Computed values

Within WC, As1 Be4 N6 Sb1 (space group #8) (remark: doubtful: it includes the strain energy of another functional's geometry) is found to have an excess enthalpy over a mechanical mixture of Cmc21 Be2SbN3 and Cmc21 Be2AsN3 of 8.681 meV atom⁻¹.
Within DFT-r2SCAN, the (110) surface of Ca5PdAg4 (space group P4/mmm) (10.2 Å film) is found to have a mean density of states in a window of roughly ±0.2 eV centred on E_F of 0.548 states/eV per atom.
A neutral Ge-site vacancy in Ge3 La1 Pt6 Si1 (space group #187) (33-atom cell, from the pure elements) was studied in DFT-PBEsol, where its defect formation energy equals 1.52 eV.
Ca3STe2 (space group P63/mmc) was studied in DFT-PBEsol, where its bulk modulus K equals 45 GPa.
Within DFT-HSE06, the Mn2 Ti1 V6(100) surface (space group #12) (13.2 Å film) is found to have a WF of 3.93 eV.
O substituting for F (2-fold site) in In2AlF6 (space group C2/m) (8.33% O) was studied in r2SCAN+SOC (remark: doubtful: the average over energy may be far from the value at the Fermi level itself, and can even change the other way), where its mean density of states in a window of roughly ±0.4 eV centred on E_F equals 0.148 states/eV per atom.
Within HISS, Bi substituting for Si in cubic CaSiO3 perovskite (space group Pm-3m) (1 in 8) is found to have a computed largest gap near E_F of 3.443 eV, a computed energy gap between occupied and unoccupied states of 1.317 eV, a total magnetization of the cell of 1 Bohr magnetons and a maximum spin magnetic moment on a single atom of 0.258 Bohr magnetons.
Within BLYP, the Mn1 V3(110) surface (space group #225) (8.2 Å film) (remark: doubtful: it includes the strain energy of another functional's geometry) is found to have a γ_surf of 2.24 J m⁻².
Within BEEF-vdW, a slab model of the (001) surface of Ag6 Au5 Ga1 (about 12 Å thick ({110} on the underlying tetragonal axes), with Cd for the outermost Ag) is found to have a mean density of states in a window of roughly ±0.2 eV centred on E_F of 0.299 states/eV per atom.
Fr2TaSCl5 (space group I4mm) was studied in DD-r2SCANH, where its computed largest gap near E_F equals 4.869 eV and its computed energy gap between occupied and unoccupied states equals 4.869 eV.
Within GAM, the ordered In0.75Ga0.25P0.25Sb0.75(010) surface (space group #8) (4.4 Å film) is found to have an ionization potential of 4.85 eV.
Within DFT-r2SCAN, the As3 Ga2 In1(110) surface (space group #20) (16.5 Å film) is found to have a γ_surf of 0.92 J m⁻².
Pd substituting for Al (site 3 of 3) in Al5 Mo1 (space group #182) (1 in 40) was studied in DFT-HSE06, where its mean density of states in a window of roughly ±0.4 eV centred on E_F equals 0.165 states/eV per atom.
the La1 N1 Ru2 Si2(100) surface (space group #139) (10.2 Å film) was studied in SCAN+rVV10, where its computed band-gap energy equals 0.00 eV.
Within HSE06+D3, an ultrathin sheet of Hf1 Pt3 Se8 (space group #12) (1 layer) is found to have an electron affinity χ of 4.43 eV.
Within HSE03, a neutral Cu-site vacancy (next to 5 Ag and 7 Cu) in Ag3 Cu4 (space group #1) (35-atom cell) is found to have a mean density of states in a window of roughly ±0.4 eV centred on E_F of 0.241 states/eV per atom.
Within DFT-HSE06, Rh substituting for Si in orthorhombic beryllium silicon nitride (1 in 8) is found to have a computed largest gap near E_F of 2.609 eV, a computed energy gap between occupied and unoccupied states of 1.783 eV, a total magnetization of the cell of 1 Bohr magnetons and a maximum spin magnetic moment on a single atom of 0.448 Bohr magnetons.
the F4 Ni1 Sr1(010) surface (space group #36) (14.3 Å film) was studied in DFT (LDA) (remark: not the ground state), where its electron affinity χ equals 4.99 eV.
Within r2SCAN+D3(BJ), Li substituting for Cd in ordered Mg0.5Cd0.25Hg0.25Se (space group #156) (1 in 4) is found to have a substitution energy of 0.03 eV.
Within DFT-r2SCAN, ordered PbS0.75Se0.25 (space group #11) (remark: doubtful) is found to have a direction-averaged hole mass m_h (harmonic mean) of 0.147 m₀.
Within DFT (LDA), the Mg1 Pd2 Y1(110) surface (space group #123) (4.8 Å film) is found to have a WF of 3.19 eV.
Te substituting for Cl in Au1 Cl3 K4 (space group #221) (1 in 12) was studied in DFT-r2SCAN, where its total magnetization of the cell equals 1 Bohr magnetons.
the Ga2 Pd1 Sc4 Zn1(11-20) surface (space group #166) (7.0 Å film) was studied in DFT-PBEsol, where its γ_surf equals 1.41 J m⁻².
Within PBEsol+SOC, the iron diboride(10-10) surface (space group #194) (4.8 Å film) is found to have a mean density of states in a window of roughly ±0.2 eV centred on E_F of 0.433 states/eV per atom, a maximum spin magnetic moment on a single atom of 0.886 Bohr magnetons and a largest single-atom μ_orb (magnitude) of 0.048 Bohr magnetons.
Within DFT-HSE06, Pt3 Rh1 (space group #139) is found to have a mean density of states in a window of roughly ±0.2 eV centred on E_F of 1.323 states/eV per atom and an avg. Fermi velocity v_F of 4.020 10⁵ m/s.
A neutral vanadium-site vacancy in ordered Hf0.5Zr0.5V2 (space group #216) (24-atom cell, from the pure elements) was studied in r2SCAN+SOC (remark: doubtful: it includes the strain energy of another functional's geometry), where its defect formation energy equals 1.99 eV.
Within DFT (LDA), the (001) surface of In2O3 (space group C2/m) (19.8 Å film) is found to have an ionization potential of 6.74 eV. As measured, In2O3 (Ia-3) has an ionisation energy of 8.15 eV.
A neutral Sb interstitial in Ga3 In4 Sb7 (space group #146) (28-atom cell) was studied in DFT-HSE06, where its computed largest gap near E_F equals 0.290 eV and its computed energy gap between occupied and unoccupied states equals 0.000 eV.
Within HSE06+D3(BJ), S5 Se1 Ta1 W2 (space group #8) is found to have a bulk modulus K of 73 GPa.
A neutral Ga-site vacancy in Au1 Ga1 Zr4 (space group #124) (24-atom cell, from the pure elements) was studied in PET-OMat-S (machine-learned potential), where its defect formation energy equals 2.46 eV.
Within DFT-r2SCAN, a neutral B-site vacancy (site 5 of 5) in B5 Ga2 P6 Sb1 (space group #160) (42-atom cell) (remark: doubtful: a label or description may not fit the structure that was computed) is found to have a mean outward NN displacement Δr around the defect of -0.321 Å.
Within r2SCAN+D4, In3 La2 Zn2 (space group #11) (remark: doubtful: the average over energy may be far from the value at the Fermi level itself, and can even change the other way) is found to have a mean density of states in a window of roughly ±0.4 eV centred on E_F of 0.412 states/eV per atom.